When YInO3 in R3c is calculated with mTASK (remark: doubtful), the harmonic mean of the directional hole effective masses is 1.993 m₀. We ran r2SCAN+D3(BJ) on Zn2HfSnO6 in P2_1/c (remark: doubtful) and found that its harmonic mean of the directional hole effective masses is 1.524 m₀. When ZnSiPAs in Cc is calculated with MVS, the harmonic mean of the directional hole effective masses is 0.277 m₀. We ran optPBE-vdW on Sr2Al3Ga5S14 in P1 (remark: doubtful) and found that its harmonic mean of the directional hole effective masses is 1.169 m₀. When Ca2In3GaTe8 in Pm is calculated with HLE17, the harmonic mean of the directional hole effective masses is 0.620 m₀. When KMg4As3 in R-3m is calculated with r2SCAN meta-GGA, the harmonic mean of the directional hole effective masses is 0.362 m₀. When Ag2HgSiTe4 in I-42m is calculated with mBJ (remark: doubtful), the harmonic mean of the directional hole effective masses is 0.230 m₀. We ran r2SCAN meta-GGA on Rb2Sb2STe3 in P1 (remark: doubtful) and found that its harmonic mean of the directional hole effective masses is 1.479 m₀.